First-principles data

Within LDA on r2SCAN+rVV10 geometries, a free-standing (011) film of 5 cation layers cut from polar orthorhombic (Pca21) HfO2 (polar axis c, bare) (remark: not checked against measurements; it may have no barrier to the lower form; only metastable) is found to have an electron potential energy in vacuum outside the positive polar surface minus that outside the negative one of -1.40 eV.